Relaxed structures from a DFT study of Mn on Si's site at the perfect 60° dislocation in Si (Fd-3m)

They can include metastable forms and reference structures, such as a clean host or a free molecule. Learned potentials proposed many of the starting structures, and made any amorphous part.

The defect in the dipole's cell (MnSi575, net moment 3 μB), relaxed in r2SCAN:
576
Lattice="18.2425 -18.9558 -1.0481 21.6862 18.9558 0.6063 0 0 15.3992" pbc="T T T"
Si 23.85 -0.377 -0.183
Si 26 0.472 -0.211
Si 17.625 -2.766 -0.063
Si 19.818 -16.201 0.013
Si 22.105 -15.401 0.025
Si 22.267 -5.914 0.048
Si 15.475 -3.605 0.007
Si 22.116 -3.548 -0.037
Si 24.324 -2.715 -0.019
Si 15.465 -15.433 0.076
Si 15.629 -13.081 0.14
Si 22.272 -13.032 0.073
Si 17.838 -12.25 0.092
Si 24.547 -12.267 0.112
Si 17.891 -9.89 0.109
Si 24.595 -9.871 0.108
Si 20.103 -9.082 0.083
Si 13.491 -6.85 0.147
Si 20.054 -6.717 0.051
Si 26.844 -6.641 0.119
Si 15.634 -5.961 0.088
Si 29.088 -3.304 0.138
Si 11.299 -3.18 0.144
Si 13.523 -9.174 0.178
Si 26.85 -9.069 0.167
Si 29.095 -5.757 0.183
Si 11.319 -9.921 0.342
Si 10.892 -0.932 0.332
Si 31.504 -2.624 0.375
Si 9.128 -6.144 0.483
Si 38.785 -0.425 0.521
Si 6.913 -6.786 0.604
Si 9.144 -3.858 0.589
Si 32.048 -0.277 0.581
Si 34.384 0.432 0.562
Si 34.919 2.75 0.747
Si 4.989 -2.749 0.757
Mn 29.492 0.702 0.837
Si 30.762 3.719 0.902
Si 32.988 6.717 0.883
Si 5.432 -0.413 0.972
Si 7.707 0.309 1.041
Si 1.138 0.412 0.978
Si 30.769 6.036 0.997
Si 8.398 2.619 1.134
Si 28.597 9.864 1.139
Si 28.615 2.883 1.199
Si 10.841 3.29 1.341
Si 10.841 5.744 1.295
Si 26.441 6.81 1.326
Si 13.087 9.062 1.314
Si 26.4 9.13 1.303
Si 24.303 13.064 1.348
Si 17.677 5.911 1.428
Si 24.298 5.931 1.382
Si 13.094 6.635 1.357
Si 19.888 6.708 1.424
Si 19.837 9.071 1.398
Si 15.343 9.861 1.374
Si 22.048 9.876 1.372
Si 22.096 12.235 1.396
Si 15.391 12.255 1.377
Si 17.664 13.021 1.416
Si 24.456 15.416 1.42
Si 15.622 2.724 1.491
Si 22.316 2.752 1.525
Si 17.831 3.545 1.507
Si 24.471 3.579 1.45
Si 17.828 15.389 1.471
Si 20.114 16.187 1.48
Si 13.976 -0.46 1.673
Si 20.544 -0.41 1.72
Si 27.374 -0.126 1.691
Si 16.115 0.386 1.659
Si 22.72 0.411 1.721
Si 18.753 -15.397 1.949
Si 18.76 -3.566 1.878
Si 25.578 -3.438 1.934
Si 14.376 -2.812 1.926
Si 20.944 -2.757 1.864
Si 16.514 -16.236 1.975
Si 18.93 -13.035 2.005
Si 21.17 -12.23 1.998
Si 21.227 -9.859 2.007
Si 16.795 -9.097 2.038
Si 23.467 -9.062 2.022
Si 16.74 -6.744 2.013
Si 23.438 -6.674 1.983
Si 18.924 -5.926 1.967
Si 25.678 -5.842 2.019
Si 12.364 -3.912 2.047
Si 27.836 -2.515 1.992
Si 14.573 -12.26 2.074
Si 14.611 -9.925 2.099
Si 27.975 -9.917 2.11
Si 30.23 -6.615 2.135
Si 12.433 -6.195 2.124
Si 32.52 -5.878 2.248
Si 10.232 -9.176 2.304
Si 32.637 -3.49 2.294
Si 10.228 -6.873 2.366
Si 34.982 -2.757 2.354
Si 35.467 -0.421 2.442
Si 8.124 -2.952 2.549
Si 37.748 0.384 2.454
Si 5.865 -5.965 2.551
Si 5.937 -3.638 2.65
Si 31.109 0.691 2.612
Si 33.953 3.62 2.703
Si 10.845 -0.901 2.777
Si 31.755 2.925 2.812
Si 34.053 5.946 2.787
Si 2.183 -0.398 2.902
Si 4.473 0.405 2.94
Si 8.567 -0.671 2.961
Si 4.95 2.743 2.997
Si 29.716 6.802 2.965
Si 29.696 9.11 3.028
Si 7.298 3.466 3.061
Si 7.419 5.858 3.093
Si 27.574 5.964 3.188
Si 9.708 6.601 3.196
Si 11.963 9.906 3.22
Si 25.311 9.931 3.219
Si 12.148 2.623 3.32
Si 27.692 3.609 3.257
Si 14.285 5.877 3.303
Si 16.52 6.691 3.34
Si 23.192 6.725 3.305
Si 16.482 9.071 3.308
Si 23.138 9.08 3.288
Si 18.72 9.859 3.323
Si 18.772 12.228 3.338
Si 25.345 12.258 3.258
Si 21.013 13.028 3.331
Si 25.565 2.792 3.398
Si 14.395 3.493 3.379
Si 21.179 3.558 3.431
Si 21.007 5.916 3.354
Si 21.187 15.389 3.394
Si 23.431 16.22 3.373
Si 12.69 0.304 3.501
Si 18.995 2.748 3.451
Si 17.224 -0.423 3.626
Si 23.967 -0.38 3.648
Si 19.388 0.401 3.614
Si 26.155 0.492 3.627
Si 22.119 -3.545 3.808
Si 17.637 -2.766 3.793
Si 24.337 -2.727 3.828
Si 19.817 -16.197 3.863
Si 15.476 -15.43 3.915
Si 22.101 -15.394 3.873
Si 22.272 -13.026 3.921
Si 17.842 -12.249 3.939
Si 20.104 -9.08 3.93
Si 20.056 -6.714 3.895
Si 15.642 -5.956 3.942
Si 22.27 -5.913 3.894
Si 15.491 -3.602 3.851
Si 11.22 -3.003 3.856
Si 15.633 -13.075 3.978
Si 24.546 -12.261 3.958
Si 17.892 -9.888 3.956
Si 24.597 -9.866 3.955
Si 26.852 -9.065 4.013
Si 26.849 -6.634 3.967
Si 29.099 -5.744 4.029
Si 29.105 -3.285 3.978
Si 13.543 -9.182 4.057
Si 13.513 -6.872 4.051
Si 11.337 -9.903 4.2
Si 31.537 -2.656 4.226
Si 9.136 -6.103 4.318
Si 32.191 -0.353 4.345
Si 6.923 -6.767 4.441
Si 9.135 -3.803 4.411
Si 38.788 -0.428 4.371
Si 34.478 0.401 4.392
Si 5.013 -2.749 4.623
Si 34.939 2.737 4.584
Si 33.014 6.746 4.745
Si 1.122 0.418 4.819
Si 30.798 3.799 4.789
Si 5.531 -0.423 4.862
Si 30.799 6.092 4.869
Si 7.876 0.289 4.978
Si 8.431 2.625 4.995
Si 28.602 9.878 4.975
Si 10.847 5.749 5.149
Si 26.445 6.81 5.083
Si 26.404 9.132 5.101
Si 10.856 3.298 5.199
Si 24.301 5.939 5.222
Si 13.098 6.637 5.208
Si 13.089 9.063 5.164
Si 19.836 9.072 5.248
Si 15.345 9.861 5.225
Si 22.048 9.877 5.22
Si 22.097 12.238 5.246
Si 15.393 12.254 5.23
Si 24.307 13.065 5.206
Si 15.611 2.725 5.337
Si 28.72 2.947 5.272
Si 24.451 3.587 5.307
Si 17.673 5.908 5.278
Si 19.885 6.707 5.275
Si 17.665 13.018 5.266
Si 17.832 15.384 5.32
Si 24.47 15.419 5.283
Si 20.113 16.185 5.328
Si 22.305 2.752 5.366
Si 17.826 3.54 5.355
Si 13.843 -0.503 5.495
Si 20.569 -0.41 5.54
Si 16.009 0.376 5.492
Si 22.739 0.413 5.521
Si 18.767 -3.568 5.73
Si 20.95 -2.757 5.712
Si 27.265 -0.316 5.651
Si 16.513 -16.232 5.826
Si 18.754 -15.401 5.803
Si 23.421 -6.7 5.834
Si 18.934 -5.927 5.817
Si 12.293 -3.738 5.81
Si 25.549 -3.502 5.789
Si 14.379 -2.811 5.763
Si 18.926 -13.04 5.856
Si 14.596 -12.273 5.928
Si 21.166 -12.239 5.85
Si 21.219 -9.87 5.857
Si 16.803 -9.094 5.889
Si 23.458 -9.081 5.872
Si 16.75 -6.739 5.862
Si 12.387 -6.063 5.94
Si 25.655 -5.884 5.872
Si 27.797 -2.634 5.852
Si 14.632 -9.948 5.958
Si 27.975 -9.912 5.958
Si 30.232 -6.608 5.984
Si 10.239 -9.144 6.147
Si 32.525 -5.882 6.106
Si 10.221 -6.842 6.207
Si 32.655 -3.497 6.154
Si 34.998 -2.763 6.21
Si 35.505 -0.432 6.304
Si 37.774 0.382 6.317
Si 31.4 0.646 6.291
Si 5.883 -5.963 6.403
Si 8.185 -2.953 6.42
Si 29.115 0.87 6.393
Si 5.981 -3.631 6.512
Si 34.005 3.628 6.547
Si 31.82 2.939 6.643
Si 34.076 5.953 6.637
Si 2.158 -0.393 6.734
Si 4.431 0.416 6.75
Si 4.948 2.748 6.838
Si 29.705 6.853 6.816
Si 8.765 -0.728 6.918
Si 7.296 3.481 6.901
Si 7.417 5.869 6.938
Si 29.699 9.152 6.876
Si 27.503 6.162 7.03
Si 9.707 6.608 7.044
Si 27.572 3.877 7.07
Si 23.143 9.083 7.135
Si 11.964 9.911 7.069
Si 25.33 9.9 7.057
Si 25.364 12.24 7.102
Si 12.151 2.593 7.179
Si 25.557 2.792 7.232
Si 14.393 3.483 7.233
Si 14.282 5.869 7.155
Si 21.015 5.916 7.2
Si 16.517 6.686 7.191
Si 23.2 6.731 7.151
Si 16.48 9.066 7.158
Si 18.718 9.857 7.173
Si 18.77 12.226 7.189
Si 21.008 13.027 7.181
Si 21.178 15.387 7.243
Si 23.415 16.224 7.216
Si 18.995 2.748 7.299
Si 21.178 3.555 7.28
Si 17.224 -0.418 7.436
Si 12.752 0.278 7.424
Si 19.401 0.401 7.436
Si 23.826 -0.4 7.498
Si 25.966 0.443 7.473
Si 17.63 -2.76 7.635
Si 19.823 -16.201 7.718
Si 22.108 -15.402 7.727
Si 20.051 -6.721 7.749
Si 22.263 -5.923 7.746
Si 15.48 -3.596 7.705
Si 22.109 -3.558 7.66
Si 24.317 -2.736 7.676
Si 15.483 -15.432 7.775
Si 15.637 -13.08 7.839
Si 22.273 -13.033 7.773
Si 24.547 -12.269 7.812
Si 17.843 -12.25 7.792
Si 17.891 -9.89 7.808
Si 24.594 -9.873 7.808
Si 20.102 -9.084 7.782
Si 13.502 -6.831 7.845
Si 26.844 -6.645 7.819
Si 15.644 -5.949 7.786
Si 29.098 -3.303 7.838
Si 11.299 -3.177 7.843
Si 13.542 -9.149 7.876
Si 26.851 -9.072 7.866
Si 29.098 -5.756 7.885
Si 11.342 -9.878 8.043
Si 10.891 -0.93 8.031
Si 31.54 -2.635 8.068
Si 9.128 -6.14 8.182
Si 38.804 -0.43 8.24
Si 32.231 -0.326 8.215
Si 34.505 0.397 8.248
Si 6.913 -6.781 8.303
Si 9.144 -3.855 8.288
Si 34.951 2.733 8.439
Si 4.988 -2.751 8.456
Si 30.799 3.844 8.593
Si 33.025 6.773 8.582
Si 5.426 -0.414 8.672
Si 7.704 0.308 8.74
Si 1.149 0.41 8.689
Si 30.811 6.13 8.698
Si 29.047 0.913 8.847
Si 8.396 2.618 8.834
Si 28.595 9.871 8.837
Si 28.637 3.164 8.975
Si 10.841 3.289 9.04
Si 10.84 5.744 8.994
Si 26.427 6.833 8.995
Si 13.087 9.061 9.013
Si 26.393 9.146 8.986
Si 24.304 13.06 9.041
Si 24.448 3.584 9.147
Si 17.677 5.912 9.127
Si 24.291 5.938 9.077
Si 13.093 6.634 9.057
Si 19.889 6.71 9.121
Si 19.837 9.073 9.096
Si 15.346 9.855 9.077
Si 22.049 9.879 9.068
Si 15.395 12.246 9.084
Si 22.095 12.238 9.094
Si 17.667 13.015 9.121
Si 24.455 15.414 9.118
Si 15.623 2.725 9.189
Si 22.3 2.75 9.221
Si 17.831 3.547 9.205
Si 17.836 15.382 9.18
Si 20.12 16.184 9.186
Si 13.979 -0.457 9.371
Si 20.531 -0.414 9.411
Si 27.177 -0.293 9.425
Si 16.12 0.388 9.356
Si 22.702 0.407 9.407
Si 18.758 -3.568 9.577
Si 25.542 -3.495 9.636
Si 14.379 -2.807 9.625
Si 20.941 -2.76 9.562
Si 16.518 -16.24 9.679
Si 18.755 -15.4 9.653
Si 18.927 -13.04 9.707
Si 21.166 -12.238 9.699
Si 21.219 -9.87 9.707
Si 16.796 -9.098 9.738
Si 23.457 -9.079 9.722
Si 16.739 -6.744 9.712
Si 23.42 -6.699 9.683
Si 18.923 -5.928 9.666
Si 25.654 -5.881 9.72
Si 12.366 -3.905 9.747
Si 27.783 -2.605 9.692
Si 14.575 -12.262 9.771
Si 14.612 -9.924 9.797
Si 27.973 -9.92 9.81
Si 30.229 -6.621 9.836
Si 12.437 -6.188 9.823
Si 10.237 -9.159 10.005
Si 32.519 -5.885 9.952
Si 32.638 -3.5 9.997
Si 31.145 0.708 10.021
Si 10.231 -6.86 10.067
Si 34.983 -2.763 10.06
Si 8.125 -2.952 10.249
Si 35.484 -0.431 10.173
Si 37.758 0.38 10.176
Si 5.865 -5.966 10.254
Si 5.938 -3.639 10.351
Si 33.954 3.615 10.376
Si 10.846 -0.898 10.476
Si 31.75 2.938 10.464
Si 34.055 5.946 10.478
Si 2.183 -0.401 10.615
Si 4.473 0.403 10.646
Si 8.567 -0.67 10.661
Si 4.95 2.741 10.7
Si 29.715 6.833 10.668
Si 29.698 9.135 10.732
Si 7.297 3.464 10.762
Si 7.418 5.856 10.794
Si 27.533 6.088 10.901
Si 9.707 6.599 10.896
Si 11.962 9.902 10.92
Si 25.309 9.934 10.915
Si 12.149 2.624 11.02
Si 27.608 3.776 10.963
Si 14.286 5.876 11.002
Si 16.522 6.689 11.042
Si 23.187 6.731 11.002
Si 16.484 9.069 11.012
Si 23.135 9.084 10.986
Si 18.722 9.858 11.025
Si 18.774 12.226 11.043
Si 25.344 12.259 10.956
Si 21.015 13.027 11.034
Si 25.545 2.8 11.085
Si 14.397 3.493 11.079
Si 21.173 3.559 11.131
Si 21.005 5.917 11.052
Si 21.188 15.388 11.101
Si 23.432 16.215 11.076
Si 12.692 0.305 11.2
Si 18.992 2.748 11.152
Si 17.226 -0.422 11.326
Si 19.39 0.402 11.315
Si 26.053 0.484 11.331
Si 23.896 -0.389 11.354
Si 22.108 -3.553 11.51
Si 17.639 -2.766 11.493
Si 24.321 -2.734 11.529
Si 19.814 -16.2 11.569
Si 15.46 -15.436 11.609
Si 22.099 -15.396 11.576
Si 22.269 -13.03 11.623
Si 17.836 -12.253 11.64
Si 20.1 -9.085 11.631
Si 20.05 -6.72 11.596
Si 15.644 -5.955 11.643
Si 22.263 -5.921 11.595
Si 15.492 -3.6 11.551
Si 11.221 -3 11.557
Si 15.625 -13.081 11.678
Si 24.543 -12.266 11.659
Si 17.887 -9.892 11.657
Si 24.592 -9.873 11.656
Si 26.847 -9.074 11.714
Si 26.837 -6.649 11.668
Si 29.087 -5.764 11.729
Si 29.074 -3.316 11.675
Si 13.547 -9.178 11.755
Si 13.516 -6.869 11.751
Si 11.342 -9.895 11.898
Si 31.492 -2.657 11.902
Si 9.137 -6.1 12.021
Si 32.015 -0.324 11.97
Si 6.924 -6.763 12.147
Si 9.136 -3.8 12.113
Si 38.777 -0.428 12.096
Si 34.366 0.407 12.058
Si 5.015 -2.75 12.324
Si 34.917 2.728 12.266
Si 33.019 6.756 12.437
Si 1.115 0.416 12.533
Si 30.816 3.814 12.46
Si 5.535 -0.425 12.564
Si 30.806 6.106 12.56
Si 7.879 0.288 12.679
Si 8.432 2.625 12.695
Si 28.602 9.882 12.686
Si 10.847 5.749 12.849
Si 26.42 6.857 12.815
Si 26.393 9.167 12.819
Si 28.685 3.107 12.894
Si 10.857 3.298 12.899
Si 24.291 5.949 12.921
Si 13.098 6.636 12.908
Si 13.089 9.061 12.865
Si 15.344 9.862 12.928
Si 22.049 9.875 12.923
Si 22.099 12.236 12.949
Si 15.391 12.256 12.935
Si 24.309 13.059 12.909
Si 15.612 2.724 13.038
Si 24.443 3.598 13
Si 17.674 5.906 12.98
Si 19.887 6.705 12.977
Si 19.837 9.07 12.95
Si 17.664 13.018 12.971
Si 17.825 15.386 13.03
Si 24.474 15.414 12.985
Si 20.109 16.185 13.035
Si 22.3 2.755 13.068
Si 17.827 3.538 13.058
Si 13.844 -0.504 13.196
Si 16.011 0.375 13.194
Si 22.723 0.416 13.244
Si 20.559 -0.41 13.253
Si 27.189 -0.322 13.311
Si 18.765 -3.57 13.432
Si 20.948 -2.757 13.416
Si 16.491 -16.234 13.525
Si 18.74 -15.404 13.502
Si 23.418 -6.7 13.535
Si 18.932 -5.929 13.519
Si 12.293 -3.74 13.511
Si 25.541 -3.496 13.491
Si 14.379 -2.813 13.463
Si 27.788 -2.626 13.547
Si 18.92 -13.043 13.556
Si 14.585 -12.28 13.627
Si 21.162 -12.24 13.55
Si 21.217 -9.871 13.557
Si 16.799 -9.098 13.59
Si 23.456 -9.081 13.573
Si 16.747 -6.743 13.564
Si 12.387 -6.066 13.641
Si 25.652 -5.881 13.572
Si 14.626 -9.954 13.658
Si 27.974 -9.913 13.66
Si 30.228 -6.612 13.683
Si 10.239 -9.149 13.848
Si 32.514 -5.865 13.802
Si 32.624 -3.47 13.847
Si 10.222 -6.845 13.909
Si 34.968 -2.751 13.908
Si 28.964 1.021 13.859
Si 35.39 -0.406 14.002
Si 37.705 0.387 14.018
Si 31.253 0.673 13.969
Si 5.883 -5.962 14.108
Si 8.186 -2.953 14.122
Si 5.983 -3.631 14.214
Si 33.991 3.617 14.231
Si 31.803 2.931 14.325
Si 34.062 5.943 14.33
Si 2.165 -0.396 14.436
Si 4.436 0.416 14.451
Si 4.949 2.748 14.539
Si 29.704 6.836 14.519
Si 8.768 -0.728 14.619
Si 7.298 3.48 14.602
Si 7.418 5.868 14.639
Si 29.703 9.139 14.581
Si 27.494 6.178 14.747
Si 9.707 6.607 14.745
Si 27.588 3.895 14.791
Si 23.143 9.082 14.84
Si 11.963 9.908 14.769
Si 25.328 9.905 14.781
Si 25.363 12.243 14.814
Si 12.152 2.592 14.879
Si 25.566 2.807 14.912
Si 14.393 3.483 14.934
Si 14.282 5.869 14.855
Si 21.015 5.914 14.905
Si 16.517 6.685 14.892
Si 23.199 6.729 14.859
Si 16.48 9.065 14.859
Si 18.718 9.856 14.874
Si 18.77 12.224 14.89
Si 21.009 13.024 14.882
Si 21.18 15.385 14.943
Si 23.417 16.222 14.917
Si 18.997 2.746 15.003
Si 21.181 3.554 14.986
Si 17.221 -0.422 15.142
Si 12.752 0.277 15.124
Si 19.398 0.398 15.147
